DFT results

Compound  Symmetry  Functional  Result
Ba5La3Te8  R-3m  r²SCAN+rVV10  Ba-5d N(EF) per eV per Ba atom 0.50; La-5d N(EF) per eV per La atom 1.07; La-4f N(EF) per eV per La atom 0.17; Te-5s N(EF) per eV per Te atom 0.002; Te-5p N(EF) per eV per Te atom 0.051
Au₂InGa₂  No. 11  DFT (r2SCAN)  Au-5d N(EF) per eV per Au atom 0.072; In-5s N(EF) per eV per In atom 0.082; In-5p N(EF) per eV per In atom 0.31; Ga-4s N(EF) per eV per Ga atom 0.079; Ga-4p N(EF) per eV per Ga atom 0.27
Ca₄Sb₂N  No. 139  r²SCAN+rVV10  Ca-3d N(EF) per eV per Ca atom 0.14; Sb-5s N(EF) per eV per Sb atom 0.004; Sb-5p N(EF) per eV per Sb atom 0.82; N-2p N(EF) per eV per N atom 0.56
In₈Sn₂Bi  No. 12  DFT (r2SCAN)  In-5s N(EF) per eV per In atom 0.12; In-5p N(EF) per eV per In atom 0.31; Sn-5s N(EF) per eV per Sn atom 0.082; Sn-5p N(EF) per eV per Sn atom 0.41; Bi-6s N(EF) per eV per Bi atom 0.042; Bi-6p N(EF) per eV per Bi atom 0.52